| Formula | System | Functional | Remark | Segregation energy from a substitutional site in bulk Cu (negative if bound) (most stable site) [eV] |
|---|---|---|---|---|
| Bi segregant at the coincidence interface between Cu(111) and β-Si<sub>3</sub>N<sub>4</sub>(0001) | one solute atom per 0.50 nm², matched at 9:1 surface cells, rotated by 0°, Si3N4 strained by -0.3% and -0.3% | RPBE | not checked against measurements; an idealized interface, with no sites tried inside the Si3N4 | -0.90 |
| Ni impurity at the Σ9 (221)[1-10] symmetric tilt grain boundary in face-centered cubic Cu | one solute atom per 0.77 nm² | RPBE | the same calculation in r2SCAN missed its lab check | 0.00 |